DFT results

Formula & Symmetry & System & Theory & Remark & Result \\
\hline
Ge3K2S12Sc10Y2 & C2/m & - & r²SCAN & - & density 3.42 g/cm³; cohesive energy 5.26 eV/atom; states at Fermi level 0.146 per eV per atom \\
B2N2Ti3 & R-3m & Cu at infinite dilution & r²SCAN & - & heat of solution of Cu 2.11 eV; heat of solution of Cu at saturation 2.11 eV; change of volume by one atom of Cu 8.8 Å³; excess of the heat at saturation over that from the element 0.00 eV \\
LiAlTe2 & I-42d & start: r²SCAN & GW (G0W0 from r2SCAN) & - & theoretical band gap 3.6 eV \\
NaHf2Ta4Bi2 & Pmmm & - & r²SCAN & - & net moment 0.0 μB/atom \\
double perovskite Cl6Cs2InNa & - & - & r2SCAN+rVV10 & - & density 3.57 g/cm³; energy above competing phases -21 meV/atom; cohesive energy 3.37 eV/atom \\
K2Nb3Se6 & P63/mcm & - & GGA-PBEsol & - & bulk modulus 50 GPa \\
Mg2N5SbSc2 & P-1 & - & HSE & - & theoretical least direct gap 3.07 eV; theoretical band gap with spin-orbit coupling 2.91 eV \\
Cl5La6NiO13W2 & P-1 & - & r2SCAN+rVV10 & - & energy of formation -3.1 eV/atom \\
Br2Eu & Pa-3 & (221) face & r2SCAN+rVV10 & perhaps lowered by a distortion & surface energy 0.4 J/m2 \\
IrOsP3Si & Pm & (110) face & r²SCAN & - & surface energy 1.6 J/m2 \\
C2Mo2V & Cmcm & - & r²SCAN & - & density 8.22 g/cm³; energy above competing phases 102 meV/atom; cohesive energy 6.46 eV/atom; states at Fermi level 0.51 per eV per atom \\
H-type La2O7Si2 & P-1 & (010) face & r²SCAN & - & surface energy 0.8 J/m2 \\